First-principles data

1. Be12Ta (space group I4/mmm, tetragonal): PBE electronic DOS in a window of about ±0.4 eV centered on the Fermi energy 0.180 states/eV per atom
2. Ge8Mo3Ti (space group Pm, monoclinic), -3% uniaxial strain parallel to [100]: PBEsol electronic DOS in a window of about ±0.4 eV centered on the Fermi energy 0.375 states/eV per atom, E_strain 10.48 meV per atom, uniaxial stress σ (positive in tension) -7.232 GPa